Calculated properties

isolated slab with 6 metal-atom layers built from bulk ferroelectric Pca21 HfO2 in the (100) orientation, polarization axis c, 1×2 in-plane supercell, no surface passivation, 1 Hf replaced by Ca plus 1 O vacancy per 51 Å², substitution one cation layer below the outermost by r2SCAN on r2SCAN+rVV10 geometries (remark: the same calculation in r2SCAN+rVV10 missed its lab check; includes a move of the O vacancy to the surface; the doped film is only metastable with the dopants in the middle; includes a rearrangement of a face with the dopants in the middle) -> E_seg(Ca) vs. slab center, negative means segregation is favored -0.653 eV per Ca